First-principles data

ωB97X-D3(BJ) predicts that the metathesis reaction Si(CH3)4 + Zn(C2H5)2 → Si(CH2CH3)(CH3)3 + Zn(C2H5)(CH3) in the gas phase has a R_Si–C (reacting bond in reactant 1) of 1.88 Å, a Mayer bond order (MBO) of the reactive Si–C bond in the first reactant of 1.12, a q(Si) (Hirshfeld, reactant 1) of 0.39 e, an internuclear distance of the reacting Zn–C bond in the second reactant of 1.96 Å, a Mayer bond order (MBO) of the reactive Zn–C bond in the second reactant of 0.97 and a q(Zn) (Hirshfeld, second reactant) of 0.48 e.
ωB97X-D3(BJ) gives the transition state of the gas-phase ligand exchange Ni(CH2CHCH2)Cp + Si2H6 → NiHCp + CH2CHCH2SiH2SiH3 (on the triplet potential energy surface) a Si-C distance (forming bond) of 2.13 Å and a MBO of the forming Si–C bond of 0.66.